According to HSE06 on r²SCAN geometries, an O atom (bonded to 1 In and 3 Zn at 1.94 to 2.13 Å) in amorphous indium gallium zinc oxide with an atomic ratio of In:Ga:Zn = 2:1:3 (defect-free, melt-quenched sample 6) (remark: such values missed their lab check; a learned potential made the glass) has a ¹⁷O C_Q of 1.55 MHz.